- low-density a-InGaZnO4 model with ρ = 4.75 g·cm⁻³, O atom (bonded to 3 In and 1 Zn; 3.64 Å from the defect) at interstitial H (charge -1; as a hydroxyl; nearest metals Zn at 2.3 Å, In at 2.6 Å, In at 2.7 Å, In at 2.8 Å and Ga at 2.9 Å): r2SCAN (remark: not checked against measurements; a learned potential made the glass; metals trap two of the electrons, and in HSE06 such forms are almost never as stable as charge +1; includes a lasting rearrangement of the glass; without the cell's charged background, about 0.2 eV higher per unit of positive charge; with the core hole its sign may differ) initial-state chemical shift of the O 1s binding energy from its mean in the defect-free film 0.47 eV, O 1s binding energy shift without final-state effects, relative to the same atom in the absence of the defect -0.10 eV